Simulation summary

crystal; symmetry; functional; formation enthalpy [eV/atom]
orthorhombic scandium indium gallium nitride (ScIn2Ga2N5); Immm; SevenNet-0 (machine-learned potential); -0.28
Y2Sc3GaN6; Pm; PET-OMAD-S (machine-learned potential); -1.63
Ca2PtNi3; R-3m; PBEsol; -0.42
orthorhombic intermetallic HfIrNi; Cmcm; HSE06; -0.71